Calculated properties

Compound & System & Method & Result \\
\hline
polar Pca2₁ phase of ZrO2 with 18.8 cat.% Fe and compensating vacancies on 4.69% of O sites & stress-free, one quasi-random Zr26Fe6O61 cell & r2SCAN+rVV10 & density 5.726 g/cm^3; ω_eff of the polar phonons 261 cm^-1 \\
solid Hf(C5Me5)(C7H15N2)(Me)2 (C7H15N2 has SMILES CCN=C[N-]C(C)(C)C) & molecular crystal, space group P21/c, 4 formula units per primitive cell, hypothetical packing copied from the Zr analogue, an ordered model of a disordered crystal & rev-vdW-DF2 & density 1.615 g/cm^3; unit-cell length along the unique axis 11.568 angstrom \\